Simulation summary

When the recoil ejection of HfF from the surface of fluorinated monoclinic HfO2(001), with 7.6 bridging F per nm² (kick along the outward normal to the group HfF as a whole with ligands that it shared with its neighbours, which has 4 Hf-O, 1 Hf-F and 1 F-Hf bonds to the surface and whose Hf lies 1.13 Å below the highest atom, 1.06 nm² cell at 0 K, one trajectory after a recoil of 14.26 eV, the departing fragment being the kicked atoms with any ligands that hung on them, less any that have broken away) is calculated with r²SCAN molecular dynamics (remark: may be off, as the trajectory didn't conserve energy well), the kinetic energy of the departing fragment along the surface normal at t = 15.18 fs is 11.84 eV, the kinetic energy of the departing fragment along the surface normal at t = 31.57 fs is 9.03 eV, the kinetic energy of the departing fragment along the surface normal at t = 49.51 fs is 6.86 eV, the kinetic energy of the departing fragment along the surface normal at t = 69.26 fs is 4.47 eV, the kinetic energy of the departing fragment along the surface normal at t = 98.45 fs is 1.97 eV and the kinetic energy of the departing fragment along the surface normal at t = 137.65 fs is 1.58 eV.